Q: What does r2SCAN give for Na3SbO3 (I-43m)?
A: The electron effective mass m* is 6.20 m_0.

Q: What does a switching path give for BiBr2F (Immm, No. 71)?
A: The intrinsic coercive field is 0.0 MV/cm.

Task: estimate the r²SCAN+rVV10 result for MoO4Sn (I41/a, No. 88).
Answer: V/N 13.9 A^3/atom

Q: What does r2SCAN give for NSSc2 (R-3m, No. 166)?
A: The r2SCAN square-wire resistivity ρ (w = 8 nm, T = 300 K) is 36.3 uOhm cm and the phonon-limited resistivity–density product at room temperature is 101.5 μΩ cm g/cm³.